Computed values

compound  system  theory  remark  result
a-In-Zn-O (cation ratio In:Zn = 5:1)  O atom (bonded to 4 In at 2.18 to 2.28 Å) (the lower in coupling of 2 such), defect-free, quenched sample 6  LAK on r2SCAN geometries  such values missed their lab check; a learned potential made the glass  quadrupole coupling C_Q of ¹⁷O -2.74 MHz
amorphous Ta2O5 surface at a coverage of 4.7 OH per nm²  C atom (in C6H15O3Ti; bonded to 3 H and C; one of 4 alike) of the adsorbed product of the step O-Ti(OiPr)3* + H2O → O-Ti(OH)(OiPr)2* + iPrOH (earlier: Ti(OiPr)4 binds at O-H and loses OiPr as iPrOH), coverage 0.79 per nm²  r2SCAN on r2SCAN+rVV10 geometries  one small patch, and a learned potential made the glass; the surface is metastable, as it has a lower form; the product may have lower forms  Bader charge of C (ground state) 0.00 e; Bader charge of C (with the core hole, counting its charge) -1.11 e; adsorbate's gain of Bader electrons with the core hole (which overstates the charge transfer) 0.08; range of the initial-state C 1s shifts over the like atoms (highest less lowest) 0.24 eV
V_O–2F complex near the a-Al2O3/β-Ga2O3(-201) interface  1.1 Å into the amorphous Al2O3 from interface 1  DFT-HSE06  one site in one model; a lower structure may be missing; not checked against measurements  binding energy (positive if bound) relative to 2 separate atoms of interstitial F 5.2 Å into the amorphous Al2O3 (Fermi level at the VBM of β-Ga2O3) 4.81 eV
α-cristobalite SiO2(101) with 4.9 single silanols per nm²  band of the rock of CH2 bonded to C and O (mixed with the O-C stretch of CH2 bonded to C and O; the 2nd highest in wavenumber of 3 such; one mode per cell) at the reacting site after the step O-HfCl3* + glycol → O-HfCl2(OCH2CH2OH)* + HCl (earlier: HfCl4 binds at O-H and loses Cl as HCl), 1.6 nm² cell  r2SCAN+rVV10  not checked against measurements; the product may have lower forms  infrared intensity (per cell, field normal to the surface) 1.3 km/mol